{"formula": "single-layer Ga2Se3 with an α-In2Se3-type structure", "case": "+1% in-plane biaxial strain, coherent polarization reversal, lattice parameters held fixed", "xc": "PBEsol", "remark": "not checked against measurements", "switching barrier [meV per 5-atom cell]": 69.97}
{"formula": "single-layer In2S3 with an α-In2Se3-type structure", "case": "uniform polarization reversal at fixed lattice", "xc": "HSE06 on r2SCAN+rVV10 geometries", "remark": "not checked against measurements; not at this method's own saddle", "switching barrier [meV per 5-atom cell]": 52.34}
{"formula": "single-layer Ga2S3 with an α-In2Se3-type structure", "case": "-1% in-plane biaxial strain, coherent polarization reversal, lattice parameters held fixed", "xc": "HSE06 on r2SCAN+rVV10 geometries", "remark": "not checked against measurements; not at this method's own saddle", "switching barrier [meV per 5-atom cell]": 92.83}
{"formula": "In2Se3 monolayer (α-In2Se3 type)", "case": "+2% in-plane biaxial strain, coherent polarization reversal, lattice parameters held fixed", "xc": "PBEsol", "remark": "not checked against measurements", "switching barrier [meV per 5-atom cell]": 62.36}